DFT results

r2SCAN+rVV10 predicts that (0001)-oriented wurtzite AlN between short-circuited (110)-oriented TiC electrodes (8 cation planes thick, rock-salt TiC strained to fit the film, single domain, at the interface that the polarization points toward) (remark: not checked against measurements; an electrode reconstructed; an interface reacted) has an areal density of Al(film)–C(electrode) contacts of 9.6 per nm², a min. contact length (film Al to electrode C) of 1.99 angstrom, an average Al(film)–C(electrode) contact distance of 2.15 angstrom, an areal density of N(film)–Ti(electrode) contacts of 1.2 per nm², a min. contact length (film N to electrode Ti) of 2.58 angstrom and an average N(film)–Ti(electrode) contact distance of 2.58 angstrom.